{"compound": "hexagonal close-packed osmium", "method": "revTPSS", "compression modulus [GPa]": 442, "expt.": "bulk modulus = 373 GPa (hcp, 298 K, annealed)"}